{"compound": "RuTa2W2", "space_group": "#139", "system": "neutral tungsten vacancy defect, simulation box of 25 atoms", "method": "MS2", "electronic density of states near the Fermi level (within about 0.4 eV) [states/eV per atom]": 0.607}
{"compound": "Ag3BiSe4", "space_group": "#121", "system": "sodium incorporated on the silver sublattice (site 1 of 2), 1 in every 12 substituted", "method": "optPBE-vdW", "electronic density of states near the Fermi level (within about 0.4 eV) [states/eV per atom]": 0.579}
{"compound": "D019 Ti3In", "space_group": "P63/mmc", "system": "Bi substituting for Ti, 1 in 18", "method": "HSE", "remark": "doubtful: the average over energy may be far from the value at the Fermi level itself, and can even change the other way", "electronic density of states near the Fermi level (within about 0.4 eV) [states/eV per atom]": 0.706}
{"compound": "N6NbTi3Zr2", "space_group": "#6", "system": "neutral titanium vacancy defect (site 3 of 3), simulation box of 24 atoms", "method": "GGA-PBEsol", "electronic density of states near the Fermi level (within about 0.4 eV) [states/eV per atom]": 0.350}
{"compound": "Al2InPd8", "space_group": "#12", "method": "GGA-PBEsol", "electronic density of states near the Fermi level (within about 0.4 eV) [states/eV per atom]": 0.416, "Voigt–Reuss–Hill shear modulus [GPa]": 50.84, "Young's modulus (Voigt–Reuss–Hill average) [GPa]": 139.0, "Hill-averaged Poisson ratio": 0.367, "longitudinal acoustic velocity (polycrystalline average) [km s⁻¹]": 4.825, "isotropic aggregate VS [km s⁻¹]": 2.211}
{"compound": "AlNiTi2", "space_group": "#139", "system": "neutral aluminum-on-nickel antisite defect, simulation box of 32 atoms", "method": "optPBE-vdW", "electronic density of states near the Fermi level (within about 0.4 eV) [states/eV per atom]": 1.066}
{"compound": "Al5Ni", "space_group": "#140", "method": "MS1", "electronic density of states near the Fermi level (within about 0.4 eV) [states/eV per atom]": 0.268}
{"compound": "As3SSc4", "space_group": "#65", "system": "neutral sulfur-on-arsenic antisite defect (site 1 of 2), simulation box of 32 atoms", "method": "r²SCAN", "electronic density of states near the Fermi level (within about 0.4 eV) [states/eV per atom]": 0.294}
{"compound": "CrIrO8Sc2", "space_group": "#65", "method": "PBEsol+SOC", "electronic density of states near the Fermi level (within about 0.4 eV) [states/eV per atom]": 0.457, "largest local spin magnetic moment μ_spin [μ_B]": 1.354, "largest single-atom μ_orb (magnitude) [μ_B]": 0.083}
{"compound": "TaVSi2As2", "space_group": "P4mm", "method": "HSE", "electronic density of states near the Fermi level (within about 0.4 eV) [states/eV per atom]": 0.170}
{"compound": "Ca4CuPd3", "space_group": "#25", "method": "DFT-LDA", "electronic density of states near the Fermi level (within about 0.4 eV) [states/eV per atom]": 0.372}
{"compound": "CoCu", "space_group": "#156", "method": "HSE12s", "remark": "doubtful: the cells may be in different spin or electronic states, so their differences needn't come from the stated change", "electronic density of states near the Fermi level (within about 0.4 eV) [states/eV per atom]": 0.239, "spin polarisation in the vicinity of the Fermi level [%]": -4.84, "largest local spin magnetic moment μ_spin [μ_B]": 2.470}
{"compound": "S3TiV", "space_group": "#11", "system": "phosphorus incorporated on the sulfur sublattice (4-fold site), 1 in every 18 substituted", "method": "GGA-PBEsol", "remark": "doubtful: it relaxed to a cell whose proportions differ from the given one's by over 8%", "electronic density of states near the Fermi level (within about 0.4 eV) [states/eV per atom]": 0.594}
{"compound": "CaCu2Zn9", "space_group": "#191", "method": "DFT-LDA", "electronic density of states near the Fermi level (within about 0.4 eV) [states/eV per atom]": 0.258}
{"compound": "Al4Cu2Fe", "space_group": "#139", "method": "GGA-PBEsol", "electronic density of states near the Fermi level (within about 0.4 eV) [states/eV per atom]": 0.482, "Voigt–Reuss–Hill shear modulus [GPa]": 75.36, "Young's modulus (Voigt–Reuss–Hill average) [GPa]": 189.4, "C11 [GPa]": 243.1, "C12 [GPa]": 49.86, "C13 [GPa]": 89.96}
{"compound": "AlMo2W", "space_group": "#225", "system": "neutral aluminum vacancy defect, simulation box of 32 atoms", "method": "DFT-LDA", "electronic density of states near the Fermi level (within about 0.4 eV) [states/eV per atom]": 0.856}
{"compound": "IrSn2", "space_group": "#225", "method": "WC", "electronic density of states near the Fermi level (within about 0.4 eV) [states/eV per atom]": 0.455}
{"compound": "HgInPd2Sc4", "space_group": "#12", "method": "LDA (VWN)", "electronic density of states near the Fermi level (within about 0.4 eV) [states/eV per atom]": 0.887}
{"compound": "Ge11Sn", "space_group": "#25", "system": "neutral interstitial lithium atom, simulation box of 24 atoms", "method": "TPSS", "electronic density of states near the Fermi level (within about 0.4 eV) [states/eV per atom]": 0.206}
{"compound": "CoIn2Sc3", "space_group": "#123", "system": "neutral scandium vacancy defect (12-fold site), simulation box of 24 atoms", "method": "r²SCAN", "remark": "doubtful", "electronic density of states near the Fermi level (within about 0.4 eV) [states/eV per atom]": 0.420}
{"compound": "CaP2Ru2", "space_group": "#139", "method": "optB88-vdW", "electronic density of states near the Fermi level (within about 0.4 eV) [states/eV per atom]": 0.298}
{"compound": "HfInZr2", "space_group": "#123", "method": "GGA-PBEsol", "electronic density of states near the Fermi level (within about 0.4 eV) [states/eV per atom]": 0.878}
{"compound": "InLaPdPt", "space_group": "#187", "method": "HSE", "electronic density of states near the Fermi level (within about 0.4 eV) [states/eV per atom]": 0.393}
{"compound": "ε-NTi2", "system": "tungsten incorporated on the titanium sublattice, 1 in every 16 substituted", "method": "rev-vdW-DF2", "electronic density of states near the Fermi level (within about 0.4 eV) [states/eV per atom]": 0.513}